Simulation summary

[transition-state theory on HSE06-D3(BJ)//r2SCAN+rVV10] H-covered Si(110), reaction H* + H* → H2(g) (recombinative desorption) at two bonded surface atoms (Si-H and Si-H), 1.25 nm² cell (remark: r2SCAN+rVV10 missed its lab check on barriers): log10 k (k in s⁻¹) at 400 °C = -7.2, log10 k (k in s⁻¹) at 600 °C = -2.4, log10 k (k in s⁻¹) at 800 °C = 0.6, log10 k (k in s⁻¹) at 1000 °C = 2.6
[transition-state theory on RPBE//r2SCAN+rVV10] α-cristobalite SiO2(101) with single silanols (one OH per surface Si) at 4.9 per nm², reaction O-Hf(C5H5)(NMe2)2* → O-HfH(C5H5)(NMe2)* + MeN=CH2 (β-hydride elimination; following O-H* + HfCp(NMe2)3 → O-Hf(C5H5)(NMe2)2* + HNMe2; the grafted Hf is bonded to one O of the surface), surface cell area 1.63 nm² (remark: not checked against measurements; a lower path may exist; the products lie above the transition state): log10 k (k in s⁻¹) at 100 °C = -13.0, log10 k (k in s⁻¹) at 200 °C = -7.5, log10 k (k in s⁻¹) at 300 °C = -3.9, log10 k (k in s⁻¹) at 400 °C = -1.4
[transition-state theory on HSE06-D3(BJ)//r2SCAN+rVV10] otherwise H-covered Si(001)-2×1, with its top three layers of Ge, reaction Cl* + H* → HCl(g) (recombinative desorption) at the two atoms of one dimer (Ge-Cl and Ge-H), surface cell area 2.36 nm² (remark: r2SCAN+rVV10 missed its lab check on barriers; the products lie above the transition state): log10 k (k in s⁻¹) at 400 °C = 0.0, log10 k (k in s⁻¹) at 600 °C = 3.0, log10 k (k in s⁻¹) at 800 °C = 4.9, log10 k (k in s⁻¹) at 1000 °C = 6.2